Computed values

HSE06 hybrid DFT gives YScOSe2 in P4/nmm a lowest optical-branch frequency at the BZ center (negative for an imaginary mode) of 27.90 1/cm.

r2SCAN meta-GGA gives BaSrBiTaO6 in R3 an effective mass of electrons of 0.65 mₑ.

PET-OMAD-S (machine-learned potential) predicts that ScAuIn5 in P4/mmm, no. 123 has a C44 of 10.53 GPa, a ν (Hill average) of 0.412, an isotropic aggregate VP of 3.100 km s⁻¹, a transverse sound velocity vt of the polycrystalline aggregate of 1.200 km s⁻¹ and a Debye temperature from elastic constants of 142.8 K.

DFT (PBEsol) predicts that LaZnSi in P6_3/mmc, no. 194 has a lowest optical-branch frequency at the BZ center (negative for an imaginary mode) of 102.0 1/cm.

DFT (PBEsol) predicts that Y4In3GaSe2 in Pm, no. 6 (+2.4% [010] uniaxial strain, lateral dimensions fixed) has a calculated band gap Eg of 0.0 eV.

MACE-MPA-0 (machine-learned potential) predicts that ZrNbSn in I4/mmm (+1% biaxial strain in the (110) plane) has an E(ε) − E(0) of 4.428 meV per atom and a mean in-plane normal stress in the tension-positive convention of 3.236 GPa.

PET-OMAD-S (machine-learned potential) predicts that LaInS2 in R-3m has an E_form of -1.3 eV per atom.

HSE06 hybrid DFT predicts that Al2NP in R3m, no. 160 ((0001)-plane biaxial strain: -1.5%) has a calculated band gap Eg of 0.2 eV.

DFT (PBEsol) predicts that Ca2Zn2In in Immm, no. 71 has a bulk modulus of 46 GPa.

DFT-LDA predicts that MoZr2N in C2/m, no. 12 has a density of states within about 0.4 eV of the Fermi energy of 0.725 states/eV per atom.

r2SCAN meta-GGA gives Mg6ZnO7 in I4/mmm (+0.8% biaxial strain in the (110) plane) an a-axis length of 2.980 Å, a cell length c of 29.69 Å, a theoretical density of 4.072 g cm⁻³, a mean NN distance of 2.093 Å, a smallest first-neighbour distance of zinc of 2.093 Å and a longest center-to-vertex distance in the Zn coordination polyhedron of 2.155 Å.

r2SCAN meta-GGA gives MgCdF4 in I4_1md, no. 109 (remark: doubtful) a hole conductivity effective mass (directional harmonic mean) of 2.370 mₑ.

DFT (PBEsol) gives La3Y3Zn3AlGa2 in Imm2, no. 44 an isotropic aggregate VP of 4.188 km s⁻¹, a transverse sound velocity vt of the polycrystalline aggregate of 2.363 km s⁻¹ and a Debye temperature from elastic constants of 271.5 K.

DFT (PBEsol) predicts that Sc2InAlN4 in R3m, no. 160 (remark: doubtful) has an average κL at room temperature of 8.555 W/mK, a lattice contribution to the thermal conductivity normal to the c axis at room temperature of 10.19 W/mK, a lattice thermal conductivity κL along c at room temperature of 5.289 W/mK and an average lattice thermal conductivity of the isotopically pure crystal at room temperature of 8.560 W/mK.

DFT (PBEsol) predicts that CaPb2Te3 in Immm has a total (electronic + ionic) dielectric constant of 53.

DFT (PBEsol) gives SnPtS2Se2 in Imm2 a lowest optical-branch frequency at the BZ center (negative for an imaginary mode) of 60.67 1/cm, an average κL at room temperature of 11.09 W/mK and an average lattice thermal conductivity of the isotopically pure crystal at room temperature of 11.37 W/mK.

PET-OMAD-S (machine-learned potential) predicts that Pd7Pb in I4/mmm, no. 139 (remark: without LO-TO splitting) has a maximum zone-center phonon frequency (no LO-TO splitting) of 211 1/cm.

r2SCAN meta-GGA predicts that Y2O2Te in I4/mmm (at 10 GPa) (remark: doubtful) has a lattice thermal conductivity κL along c at room temperature of 8.399 W/mK.

r2SCAN meta-GGA gives Lu5ScTaO12 in P1, no. 1 an average nearest-neighbor distance around Lu (CN = 6) of 2.231 Å.

DFT (PBEsol) predicts that ZrAuCu4 in F-43m (+1.6% biaxial strain in the (111) plane, other dimensions held) (remark: without LO-TO splitting) has a maximum zone-center phonon frequency (no LO-TO splitting) of 317 1/cm.

DFT-LDA predicts that NbTiSSe3 in P3m1, no. 156 has a volume per atom of 20 Å^3/atom.

DFT (PBEsol) gives Ni2PtB3 in C2/m, no. 12 a bulk modulus of 214 GPa.

PET-OMAD-S (machine-learned potential) predicts that SnP2 in Pa-3, no. 205 has a bulk modulus of 75 GPa.

r2SCAN+D3(BJ) gives Hf3Se4Te2 in C2/m, no. 12 (under biaxial strain of -4.5% in the (100) plane, other dimensions fixed) a lowest optical-branch frequency at the BZ center (negative for an imaginary mode) of 59.00 1/cm.

revPBE0 gives CsK2Rb2F5 in C2/m, no. 12 a calculated smallest direct gap of 8.798 eV.

DFT (PBEsol) gives Hf2PdSb3 in P-4m2, no. 115 an E_form of -0.5 eV per atom.

DFT (PBEsol) predicts that Ca2La2Ir3RuSn4 in Fmm2, no. 42 has an E_form of -0.6 eV per atom.

PET-OMAD-S (machine-learned potential) predicts that W2Ru3Cu3 in Amm2, no. 38 has an E_form of 0.1 eV per atom.

HSE06 hybrid DFT predicts that NaLiBe2Sb2 in P-3m1, no. 164 has a calculated band gap Eg of 1.4 eV.

DFT (PBEsol) predicts that Mo3WN2 in Pmm2, no. 25 (-1% axial strain in the [001] direction) has a calculated band gap Eg of 0.0 eV.

HSE06+D3(BJ) gives NbSn2PtTe8 in P2/m an E_form of -0.2 eV per atom.

r2SCAN+D3(BJ)-ATM gives NaBC in P6_3/mmc, no. 194 ((0001)-plane biaxial strain: -3%) an E(ε) − E(0) of 33.40 meV per atom and a mean in-plane normal stress in the tension-positive convention of -20.38 GPa.